Within r2SCAN on HSE06 geometries, Ag on Al's site in wurtzite AlN (P63mc) (charge +1, spin 3/2, about C3v symmetry, nucleus: N with 3 Al at 1.89 Å and 1 Ag at 2.13 Å, 2.13 Å from the atom with the most spin) (remark: in a test radical the isotropic part was over 25% off the all-electron value) is found to have a ¹⁴N isotropic hyperfine coupling constant of 9.75 MHz and a nitrogen-14 anisotropic hyperfine parameter (A∥ − a)/2 of 6.34 MHz.